Calculated properties

[hybrid DFT (HSE06)] RbY2CuS4 [Cmcm]: total magnetic moment per atom = 0.00 Bohr magnetons per atom
[DFT (r2SCAN)] TiCrRh2 [Fm-3m, cubic]: total magnetic moment per atom = 1.02 Bohr magnetons per atom
[DFT (r2SCAN)] Li2MgTiO4 [I-4, tetragonal]: total magnetic moment per atom = 0.00 Bohr magnetons per atom
[r2SCAN+rVV10] SiB2O5 [R32, rhombohedral]: total magnetic moment per atom = 0.00 Bohr magnetons per atom
[DFT (r2SCAN)] Pt2NiGe [P4/mmm]: total magnetic moment per atom = 0.00 Bohr magnetons per atom
[DFT (r2SCAN)] Ru2MoGa [Fm-3m, cubic]: total magnetic moment per atom = 0.00 Bohr magnetons per atom
[DFT (r2SCAN)] NaRaCoH6 [F-43m, cubic]: total magnetic moment per atom = 0.00 Bohr magnetons per atom
[DFT (r2SCAN)] NaSr2Pt2 [Immm, orthorhombic]: total magnetic moment per atom = 0.00 Bohr magnetons per atom
[vdW-DF-cx] KBaTeBr [R3m]: total magnetic moment per atom = 0.00 Bohr magnetons per atom
[DFT (r2SCAN)] RbKCdSiS4 [I-4, tetragonal]: total magnetic moment per atom = 0.00 Bohr magnetons per atom
[DFT (r2SCAN)] CaRh6Si3B [P-6m2, hexagonal]: total magnetic moment per atom = 0.00 Bohr magnetons per atom
[DFT (r2SCAN)] Li3Ge4Cl11 [P-1, triclinic]: total magnetic moment per atom = 0.00 Bohr magnetons per atom